MoPt3 (P6_3/mmc, No. 194) | DFT (LDA) | energy of formation: -0.27 eV/atom
Pd3Ag5 (Cmmm, No. 65), neutral V_Pd center (next to 10 Ag and 2 Pd), simulation box of 32 atoms | DFT-PBEsol | density of states within about 0.4 eV of the Fermi level: 0.410 states/eV per atom
In3Ga5P8 (Amm2), Sn substituting for P (site 1 of 5), 1 in 16 | DFT-r2SCAN | lattice constant a: 3.950 Å | lattice constant b: 16.03 Å | lattice constant c: 11.46 Å | mean distance from the doped site to its 4 nearest neighbours: 2.650 Å | change in volume per atom: 2.071 %
Ba7Tl12Zn2S14 (P1, No. 1), near configuration | rVV10 | calculated widest gap near the Fermi level: 1.575 eV | calculated gap between filled and empty levels: 1.575 eV
SrYCuS3 (P2_1/m, No. 11) | DFT-PBEsol | volume: 21.8 Å³/atom
Cs2ZrBr5I (I4mm, No. 107), K_Cs center, on 1 of 8 sublattice sites | DFT-r2SCAN | lattice constant a: 7.856 Å | lattice constant c: 11.17 Å | mean distance from the doped site to its 12 nearest neighbours: 3.894 Å | change in volume per atom: -1.079 %
TiCoPt2Al2 (Pm) | DFT-r2SCAN | lattice constant a: 3.854 Å | lattice constant b: 3.923 Å | lattice constant c: 5.870 Å | density: 10.91 g/cm³ | mean distance to the nearest neighbour: 2.574 Å | mean distance from Co to its 12 nearest neighbours: 2.675 Å
Au5Ag2 (P-1, No. 2) | DFT-r2SCAN | density of states within about 0.4 eV of the Fermi level: 0.259 states/eV per atom
ordered MoS0.5Te1.5 (C2/m, No. 12), atomically thin sheet, 2-layer | DFT-r2SCAN | ionization energy: 4.47 eV
LiI (Fm-3m), (110) surface, 8.4 Å film | DFT-PBEsol | surface energy: 0.22 J/m2
(001)-oriented Ti3Rh2Pt2 surface (C2/m, No. 12), film thickness 18.8 Å | BLYP (remark: doubtful: it includes the strain energy of another functional's geometry) | surface energy: 1.17 J/m2
(11-20)-oriented Zr2N2Te surface (P6_3/mmc, No. 194), film thickness 7.3 Å | DFT (LDA) | calculated band gap: 0.64 eV
Zn6S5Se (R3, No. 146) | MACE-MPA-0 (machine-learned potential) | energy of formation: -0.79 eV/atom
(001)-oriented Sr2La2O5 surface (Cmce, No. 64), film thickness 13.6 Å | DFT-r2SCAN | electron affinity: 1.01 eV
hexagonal tungsten silicide (P6_222, No. 180), Cu_W center, on 1 of 9 sublattice sites | r²SCAN+rVV10 | substitution energy: 2.89 eV
LaNi2BiSb (P4/nmm) | DFT-r2SCAN | calculated band gap: 0.00 eV
3R beta-CuCNS, Sb_C center, on 1 of 8 sublattice sites | DFT-r2SCAN | substitution energy: 2.43 eV
Co2PdNi2, slab cut parallel to the (10-11) plane, thickness ≈ 9 Å, indices referred to the ordered cell, Ru substituted for the outermost Pd | AM05 | work function: 4.38 eV
ScAsO3 (R3m), Sn substituting for As, 1 in 7 | DFT-r2SCAN | net spin moment of the cell: 1 μB
LaAg8Te6 (R-3, No. 148), Sb_Ag center (7-fold site), on 1 of 16 sublattice sites | mBEEF | density of states within about 0.4 eV of the Fermi level: 0.075 states/eV per atom
(0001)-oriented Pd2Sn3 surface (P6_3/mmc, No. 194), film thickness 13.0 Å | DFT-HSE06 | calculated band gap: 0.00 eV
ordered ZnTe0.75Se0.25 (R-3m, No. 166) | GLLB-SC | mean electron mass: 0.18 m_e
Cr2Se3 (P-31c), Ti substituting for Cr (site 2 of 3), 1 in 16 | DFT-PBEsol | substitution energy: -1.79 eV
In2Al2BAs5 (R3m, No. 160) | r²SCAN+D3(BJ)-ATM (remark: doubtful: it includes the strain energy of another functional's geometry) | energy of formation: -0.21 eV/atom